Computed values

Ni2Al3 (space group No. 164), migration of the boron interstitial, at rest B takes a site of Ni and pushes that atom out, at the highest saddle for diffusion within the (001) plane, B next to 3 Ni and 3 Al, host Al displaced off the lattice sites / r2SCAN / shortest B-Ni distance 1.94 Å / shortest B-Al distance 2.07 Å / distance of B from the nearest ideal Al site (a vacated one) 1.23 Å / length of B's hop 2.18 Å